Computed values

We ran HSE06 ΔSCF on r2SCAN+rVV10 geometries on an N atom (bonded to 2 C and Zr) of intact adsorbed Zr(NMe2)4 on clean β-Si₃N₄(0001) surface (coverage 0.67 per nm²) (remark: its lab check passed, but had no case like this; the surface is metastable, as it has a lower form; partly dissociated, with a bond stretched by over 18%) and found that its core-level N 1s binding energy (from the vacuum level of the adsorbate-free surface, calibrated to one measured line) is 403.40 eV and its core-level N 1s binding-energy shift (relative to the substrate's own line) is 0.75 eV.